Computed values

Task: estimate the r²SCAN result for Ca2PO3N [Pnma].
Answer: computed direct gap E$_{g}$^dir 4.62 eV

Q: What does HSEsol give for LuLi$_{3}$O$_{3}$ [C2/c, no. 15]?
A: The computed direct gap E$_{g}$^dir is 6.49 eV, the crystal density is 5.89 g/cm³ and the energy relative to competing phases is 27 meV/atom.

Q: What does r2SCANh give for CdS2O7 [C2]?
A: The computed direct gap E$_{g}$^dir is 6.08 eV, the crystal density is 3.45 g/cm³ and the energy relative to competing phases is 15 meV/atom.

Task: estimate the r2SCAN+rVV10 result for As$_{4}$O$_{9}$F$_{2}$ [I4/m, no. 87].
Answer: computed direct gap E$_{g}$^dir 3.43 eV